DFT results

DFT-r2SCAN gives CaInO2Cl (C2/m, no. 12) an electronic contribution to the dielectric constant from r2SCAN of 3.33.
DFT-r2SCAN predicts that In2Ti2O7 (C2/m, no. 12) has an electronic contribution to the dielectric constant from r2SCAN of 4.18.